crystal & symmetry & system & measured & method & enthalpy of formation [eV atom⁻¹] \\
\hline
ThCr2Si2-type NdIr$_2$Si$_2$ & - & - & - & r²SCAN & -1.1 \\
pyrochlore Lu$_2$Ge$_2$O$_7$ & - & - & - & r²SCAN & -2.8 \\
CaInN & P4/nmm & - & - & r2SCAN+rVV10 & -0.7 \\
terbium zirconium antimonide (TbZrSb) & #139 & - & - & r2SCAN+rVV10 & -1.0 \\
lanthanum protactinium arsenide (La$_2$Pa$_6$As$_7$) & #225 & - & - & r²SCAN & -1.1 \\
aluminum telluride (AlTe$_2$) & #166 & - & - & r2SCAN+rVV10 & -0.3 \\
rhombohedral Ba$_2$BiSbO$_6$ & - & - & - & r²SCAN & -2.2 \\
zinc rhodium telluride (ZnRh$_3$Te$_6$) & #162 & - & - & r²SCAN & -0.4 \\
Li1 Mg1 O4 P1 & #63 & - & - & r²SCAN & -2.8 \\
Ge1 Pb1 S2 & #4 & - & - & r2SCAN+rVV10 & -0.5 \\
lanthanum platinum phosphide (LaPt$_2$P$_2$) & #129 & - & - & r²SCAN & -1.1 \\
CaNiPtSi2 & I4mm & no spin & - & r²SCAN & -0.7 \\
Tb-Cu-Sn compound Tb$_3$Cu$_4$Sn$_4$ & #71 & - & - & r²SCAN & -0.6 \\
molybdenum nitride (Mo$_2$N$_3$) & #187 & - & - & r2SCAN+rVV10 & -0.5 \\
strontium copper arsenide (SrCu$_4$As$_2$) & #166 & - & - & r²SCAN & -0.4 \\
NbGa2 & I41/amd & - & - & r²SCAN & -0.3 \\
Ti2In2N & P-3m1 & - & - & r2SCAN+rVV10 & -0.9 \\
Dy-Hf-Ga compound DyHfGa$_6$ & #225 & - & - & r²SCAN & -0.5 \\
rock-salt LaP & Fm-3m & - & formation enthalpy = -72.2 kcal/mol (NaCl type) & PBE & -1.6 \\
B2 Ba2 Mg1 O6 & #166 & - & - & r²SCAN & -3.0 \\
cesium lanthanum copper antimonide (CsLaCu$_2$Sb$_2$) & #164 & - & - & r²SCAN & -0.7 \\
platinum aluminum silicide (PtAlSi) & #216 & - & - & r²SCAN & -0.8 \\
Ba3Sc2O5S & P4/mmm & - & - & r²SCAN & -3.3 \\
iridium arsenide (IrAs) & #194 & - & - & PBE & -0.1 \\
potassium tin phosphide (KSnP) & #186 & - & - & r2SCAN+rVV10 & -0.5 \\
Al1 Li3 Mg1 Se2 Te2 & #62 & - & - & r2SCAN+rVV10 & -1.1 \\
Co-Ir-Zn-Ga compound CoIrZnGa & #216 & - & - & r²SCAN & -0.2 \\
Br2 K2 O1 Tl2 & #139 & - & - & rev-vdW-DF2 & -1.1 \\
rock-salt ZnO & Fm-3m & - & ZnO (zincite, P63mc): formation enthalpy = -348.3 kJ/mol (298 K) & r²SCAN & -1.5 \\
Co1 Ge2 Si1 Th1 & #107 & - & - & r²SCAN & -0.5 \\
RbSr4Ge5 & Cmcm & - & - & PBE & -0.5 \\
CuZnTe2 & P3m1 & - & - & PBE & -0.2 \\